DFT results

[r²SCAN+U] cubic U2Ce2O7 [Fd-3m, cubic]: sizes of spin moments (with spin-orbit coupling, Ce) = 0.93 μB, sizes of spin moments (with spin-orbit coupling, U) = 1.53 μB, net spin moment (with spin-orbit coupling) = 5.78 μB per formula unit
[r2SCAN] tetragonal PtRh14Mn [P4/mmm, tetragonal]: sizes of spin moments (with spin-orbit coupling, Mn) = 3.82 μB
[r2SCAN] tetragonal Al2PtCoFe2Ti2 [P-4m2, tetragonal]: sizes of spin moments (with spin-orbit coupling, Co) = 1.03 μB
[r2SCAN] triclinic Cu6MnCm4S10 [P-1, triclinic]: sizes of spin moments (with spin-orbit coupling, Mn) = 4.30 μB, sizes of spin moments (with spin-orbit coupling, Cm) = 6.53 μB
[r²SCAN+rVV10] tetragonal Fe2HgS2 [I4/mmm, tetragonal]: sizes of spin moments (with spin-orbit coupling, Fe) = 2.90 μB
[r²SCAN+rVV10] orthorhombic Yb2PbS4 [Pnma, orthorhombic]: sizes of spin moments (with spin-orbit coupling, Yb) = 0.31 μB, net spin moment (with spin-orbit coupling) = 0.63 μB per formula unit
[r2SCAN] tetragonal RhFeYbGe2 [I-4m2, tetragonal]: sizes of spin moments (with spin-orbit coupling, Fe) = 2.70 μB
[r²SCAN+U+rVV10] cubic NiPbRb2Br6 [Fm-3m, cubic]: sizes of spin moments (with spin-orbit coupling, Ni) = 1.59 μB
[r²SCAN+rVV10] monoclinic Gd2I5 [P21/m, monoclinic]: sizes of spin moments (with spin-orbit coupling, Gd) = 7.20 μB, net spin moment (with spin-orbit coupling) = 14.95 μB per formula unit
[r²SCAN+U] orthorhombic NiY2RaO5 [Immm, orthorhombic]: sizes of spin moments (with spin-orbit coupling, Ni) = 1.61 μB
[r²SCAN+U] monoclinic Mo5UO16: sizes of spin moments (with spin-orbit coupling, U) = 0.87 μB
[r²SCAN+U] Cs6NpO6 [R-3]: sizes of spin moments (with spin-orbit coupling, Np) = 1.01 μB, net spin moment (with spin-orbit coupling) = 0.95 μB per formula unit
[r2SCAN] Zr2TaGa2 [P4/mbm]: sizes of spin moments (with spin-orbit coupling, Ta) = 0.43 μB
[r²SCAN+rVV10] monoclinic PuCu2K2Te4 [C2/m, monoclinic]: sizes of spin moments (with spin-orbit coupling, Pu) = 4.48 μB
[r²SCAN+U] AmV(PO4)2 [C2/m]: sizes of spin moments (with spin-orbit coupling, Am) = 5.38 μB, sizes of spin moments (with spin-orbit coupling, V) = 1.51 μB
[r2SCAN] CoTa4S8 [P63/mmc]: sizes of spin moments (with spin-orbit coupling, Co) = 2.03 μB
[r²SCAN+U+rVV10] monoclinic PuMnTl2Cl8 [P2/m, monoclinic]: sizes of spin moments (with spin-orbit coupling, Mn) = 4.39 μB, sizes of spin moments (with spin-orbit coupling, Pu) = 3.71 μB
[r²SCAN+U+rVV10] RbWOBr4 [C2/m]: sizes of spin moments (with spin-orbit coupling, W) = 0.44 μB
[r2SCAN] VPt6Sb [P4/mmm]: sizes of spin moments (with spin-orbit coupling, V) = 1.75 μB, net spin moment (with spin-orbit coupling) = 2.02 μB per formula unit
[r²SCAN+U] orthorhombic Pu2Rb2F7 [Cmmm, orthorhombic]: sizes of spin moments (with spin-orbit coupling, Pu) = 4.65 μB, net spin moment (with spin-orbit coupling) = 10.71 μB per formula unit
[r²SCAN+rVV10] K3Ba2NpS6 [C2/m]: sizes of spin moments (with spin-orbit coupling, Np) = 2.19 μB
[r2SCAN] monoclinic SnCoLi2S4 [Pc, monoclinic]: sizes of spin moments (with spin-orbit coupling, Co) = 2.36 μB
[r²SCAN+rVV10] KPuTe4 [P4/nbm]: sizes of spin moments (with spin-orbit coupling, Pu) = 4.80 μB
[r2SCAN] cubic IrRuMnNb [F-43m, cubic]: sizes of spin moments (with spin-orbit coupling, Mn) = 3.96 μB, sizes of spin moments (with spin-orbit coupling, Ru) = 0.51 μB, sizes of spin moments (with spin-orbit coupling, Ir) = 0.34 μB, net spin moment (with spin-orbit coupling) = 4.88 μB per formula unit
[r²SCAN+U] cubic VNpF6 [Fm-3m, cubic]: sizes of spin moments (with spin-orbit coupling, Np) = 2.57 μB, sizes of spin moments (with spin-orbit coupling, V) = 2.17 μB, net spin moment (with spin-orbit coupling) = 5.86 μB per formula unit
[r²SCAN+U+rVV10] cubic MnCs2I6 [Fm-3m, cubic]: sizes of spin moments (with spin-orbit coupling, Mn) = 4.19 μB, net spin moment (with spin-orbit coupling) = 3.41 μB per formula unit
[r²SCAN+U+rVV10] Li2CuPuCl8 [P-1]: sizes of spin moments (with spin-orbit coupling, Cu) = 0.59 μB, sizes of spin moments (with spin-orbit coupling, Pu) = 3.66 μB
[r2SCAN] hexagonal PtPdCe2P2 [P-6m2, hexagonal]: sizes of spin moments (with spin-orbit coupling, Ce) = 0.95 μB, net spin moment (with spin-orbit coupling) = 2.03 μB per formula unit
[r2SCAN] MnPd12Sb3 [P4/mmm]: sizes of spin moments (with spin-orbit coupling, Mn) = 4.28 μB
[r2SCAN] trigonal NpKRbF6 [P-31c, trigonal]: sizes of spin moments (with spin-orbit coupling, Np) = 2.45 μB
[r²SCAN+rVV10] monoclinic VTl2CsBr8 [P2/m, monoclinic]: sizes of spin moments (with spin-orbit coupling, V) = 1.45 μB
[r2SCAN] Fr2CdZn3F12 [R-3m]: sizes of spin moments (with spin-orbit coupling, Zn) = 0.21 μB, net spin moment (with spin-orbit coupling) = 1.99 μB per formula unit